RPBE ΔSCF on r²SCAN+rVV10 geometries predicts that an F atom (in F3S; bonded to S; one of 3 alike) of reacted SF6 (split into F3S (on Rh) and 3 × F (on Rh)) on clean (111) surface of rhodium (adsorbed at a surface density of 1.01 × 10¹⁴ per cm²) (remark: its lab check passed, but had no case like this; other products may be lower) has a F 1s core-level binding energy relative to E_F (calibrated against one experimental peak) of 685.82 eV.

PBEsol ΔSCF on r²SCAN+rVV10 geometries gives an F atom (bonded to C; one of 3 alike) of intact adsorbed CF4 on hydroxylated monoclinic HfO2(-111), with 2.3 terminal OH and 2.3 bridging OH per nm² (coverage 0.76 per nm²) (remark: its lab check passed, but had no case like this) a F 1s binding energy (referenced to the vacuum level of the adsorbate-free surface, calibrated to one measured line) of 694.52 eV.

PBEsol ΔSCF on r²SCAN+rVV10 geometries gives an F atom (bonded to Ta; F-Ta 1.87 Å) of intact adsorbed TaF5 on clean (0001) surface of ruthenium (adsorbed at a surface density of 0.99 × 10¹⁴ per cm²) (remark: its lab check passed, but had no case like this) a F 1s core-level binding energy relative to E_F (calibrated against one experimental peak) of 684.35 eV.

RPBE ΔSCF on r²SCAN+rVV10 geometries predicts that an F atom (bonded to Mo; F-Mo 1.87 Å) of intact adsorbed MoF6 on bare NiAl(110) (coverage 1.08 per nm²) (remark: its lab check passed, but had no case like this; partly dissociated, with a bond stretched by over 18%) has a F 1s core-level binding energy relative to E_F (calibrated against one experimental peak) of 683.25 eV.

r²SCAN ΔSCF on r²SCAN+rVV10 geometries gives an F atom (bonded to Mo, and to Ti of the surface; one of 3 alike) of intact adsorbed MoF6 on clean C54-TiSi2(001) (adsorbed at a surface density of 0.64 × 10¹⁴ per cm²) (remark: its lab check passed, but had no case like this; the thin slab distorts; the surface is metastable, as it has a lower form; partly dissociated, with a bond stretched by over 18%; at best metastable, as a reacted form is lower; a bond of the surface opens) a F 1s core-level binding energy relative to E_F (calibrated against one experimental peak) of 684.17 eV.

r²SCAN ΔSCF on r²SCAN+rVV10 geometries predicts that an F atom (bonded to 3 Mo of the surface; one of 2 alike) of reacted MoF6 (split into F4Mo (on Mo) and 2 × F (on Mo)) on clean (110) surface of molybdenum (adsorbed at a surface density of 0.89 × 10¹⁴ per cm²) (remark: its lab check passed, but had no case like this; other products may be lower) has a F 1s core-level binding energy relative to E_F (calibrated against one experimental peak) of 684.65 eV.

PBEsol ΔSCF on r²SCAN+rVV10 geometries predicts that an F atom (in CF2; bonded to C; one of 2 alike) of reacted CF2 (inserted into a surface Si-O bond) on amorphous SiO2 with 4.1 OH groups/nm² (adsorbed at a surface density of 0.69 × 10¹⁴ per cm²) (remark: its lab check passed, but had no case like this; one small patch, and a learned potential made the glass; the surface is metastable, as it has a lower form; other products may be lower) has a F 1s binding energy (referenced to the vacuum level of the adsorbate-free surface, calibrated to one measured line) of 692.30 eV.

r²SCAN ΔSCF on r²SCAN+rVV10 geometries predicts that a surface F atom (bonded to Zr of the adsorbate; 0.3 Å below the adsorbate-free surface's top heavy atom) beside reacted ZrCl4 (split into Cl3FZr (with F from the slab, on F) and Cl (on Si)) on Si(100)-(2×1), with one F on each dimer atom (coverage 0.85 per nm²) (remark: its lab check passed, but had no case like this; other products may be lower) has a F 1s binding energy (referenced to the vacuum level of the adsorbate-free surface, calibrated to one measured line) of 690.69 eV.